Computed values

1. HCOOH on fluorinated rutile TiO2(110) (5.2 terminal F and 5.2 bridging F per nm²), 0.87 intact molecules per nm²: RPBE-D3//r2SCAN+rVV10 (remark: not checked against measurements; depends on the slab's thickness; the surface is metastable, as it has a lower form) ΔE_ads (negative means binding) 0.01 eV
2. α-quartz silicon(IV) oxide (P3221, trigonal), S–Al complex (S_O–Al_Si), q = +1, point group C1: RPBE at r2SCAN's lattice (remark: the structure may be metastable in r2SCAN) average Al–O bond length over 2 bonds to the defect Al 1.703 Å